Simulation summary

r2SCAN meta-GGA predicts that the V$_{Co}^{×}$ defect in YTaCo$_{4}$B$_{4}$ (P4/mmm) (pure-element reservoirs, 40-atom supercell) has an E$_{form}$ of 2.7 eV.

SevenNet-l3i5 (machine-learned potential) gives Hf$_{2}$ZrRu$_{9}$C$_{3}$ (P$\bar{3}$m1) a Hill shear modulus of 76.77 GPa, an aggregate Young's modulus Y (VRH) of 209.5 GPa, a frequency of the highest optical mode at Γ in the computed cell of 512.3 cm⁻¹, an energy relative to the composition-weighted average of HfRu$_{3}$C and ZrRu$_{3}$C in their Pm$\bar{3}$m forms of 0.533 meV/atom, a Poisson's ratio (Hill) of 0.365 and a longitudinal sound speed in the polycrystalline material of 5.659 km/s.

r2SCAN+rVV10 gives a free-standing 2D crystal of CaPb$_{2}$O$_{2}$Cl$_{2}$ (C2/m) (2L) a m$_{e}$* of 0.44 m₀.

DFT (PBEsol) gives a (110)-oriented TiVC surface (I4$_{1}$md) (slab thickness = 4.3 Å) a specific surface energy of 2.2 J/m^2.